DFT results

conversion of aqueous [Cd(H₂O)₇]²⁺ to [Cd(C₂H₃O₂)(H₂O)₅]⁺ with uptake of one C₂H₃O₂⁻ and loss of 2 H₂O, ligand, in any protonation state: acetate by ωB97M-V/SMD//B3LYP-D4 with 12 explicit outer waters (remark: this method missed its lab check; the method's mean absolute error on like measurements is 1.8 log units) → lg K for complex formation at 25 °C 2.2, ΔG°_rxn(25 °C) -12.7 kJ mol⁻¹
[In(H₂O)₆]³⁺(aq) + C₁₀H₈N₂(aq) ⇌ [In(C₁₀H₈N₂)(H₂O)₄]³⁺(aq) + 2 H₂O, ligand, in any protonation state: 2,2′-bipyridine by r2SCAN-D4/SMD//B3LYP-D4 with 12 explicit outer waters (remark: the same calculation in ωB97M-V/SMD missed its lab check; the method's mean absolute error on like measurements is 1.9 log units) → lg K for complex formation at 25 °C 7.8
formation of [Zn(H₃SiO₄)(H₂O)₅]⁺ from [Zn(H₂O)₆]²⁺ and H₃SiO₄⁻ with release of H₂O in aqueous solution, ligand, in any protonation state: silicate by ωB97M-V/SMD//B3LYP-D4 with 12 explicit outer waters (remark: this method missed its lab check; the method's mean absolute error on like measurements is 1.8 log units) → lg K for complex formation at 25 °C 3.3, ΔG°_rxn(25 °C) -19.0 kJ mol⁻¹
formation of [Fe(C₂H₃O₂)₂(H₂O)₄]⁺ from [Fe(C₂H₃O₂)(H₂O)₅]²⁺ and C₂H₃O₂⁻ with release of H₂O in aqueous solution, ligand, in any protonation state: acetate by LC-ωPBE-D3(BJ)/SMD//B3LYP-D4 with no outer waters (remark: the same calculation in ωB97M-V/SMD missed its lab check; the method's mean absolute error on like measurements is 8.8 log units) → lg K for complex formation at 25 °C 11.5
[Hg(H₂O)₆]²⁺(aq) + C₃H₄N₂(aq) ⇌ [Hg(C₃H₄N₂)(H₂O)₅]²⁺(aq) + H₂O, ligand, in any protonation state: pyrazole by DLPNO-CCSD(T)/CBS//B3LYP-D4 plus ωB97M-V/SMD solvation with no outer waters (remark: the same calculation in ωB97M-V/SMD missed its lab check; the method's mean absolute error on like measurements is 9.5 log units) → lg K for complex formation at 25 °C 6.2
reaction [Co(H₂O)₆]²⁺ + C₂H₆O₇P₂²⁻ ⇌ [Co(C₂H₆O₇P₂)(H₂O)₄] + 2 H₂O in aqueous solution, ligand, in any protonation state: 1-hydroxyethane-1,1-diphosphonate by ωB97M-V/C-PCM//B3LYP-D4 with no outer waters (remark: the same calculation in ωB97M-V/SMD missed its lab check) → lg K for complex formation at 25 °C 21.5
the aqueous equilibrium [Fe(H2O)6]³⁺ + C5H5N ⇌ [Fe(C5H5N)(H2O)5]³⁺ + H2O, ligand, in any protonation state: pyridine by LC-ωPBE-D3(BJ)/SMD//B3LYP-D4 with no outer waters (remark: the same calculation in ωB97M-V/SMD missed its lab check; the method's mean absolute error on like measurements is 8.8 log units) → lg K for complex formation at 25 °C 4.6
aqueous equilibrium [Fe(H2O)6]³⁺ + C2H4O7P2⁴⁻ ⇌ [Fe(C2H5O7P2)(OH)(H2O)3]⁻ + 2 H2O, ligand, in any protonation state: 1-hydroxyethane-1,1-diphosphonate by ωB97M-V/SMD//B3LYP-D4 with no outer waters (remark: this method missed its lab check; the method's mean absolute error on like measurements is 8.1 log units) → lg K for complex formation at 25 °C 54.6, ΔG°_rxn(25 °C) -311.5 kJ mol⁻¹